Calculated properties

Stillinger-Weber (force field) predicts that CdZnTe2 (space group No. 115) has a mixing energy relative to CdTe and ZnTe in the F-43m structure of 10.39 meV/atom.